First-principles data

Task: estimate the DFT-r2SCAN result for Hf2Pb (P6_3/mmc, No. 194).
Answer: incompressibility 112 GPa